Simulation summary

Tl2SiSeS2 (P-1)
functional: r2SCAN+rVV10
calculated minimum vertical band gap in the presence of SOC: 2.04 eV